r2SCAN predicts that Ca₂Pd₂Ga (#71) has an average volume per atom of 21.5 Å³/atom.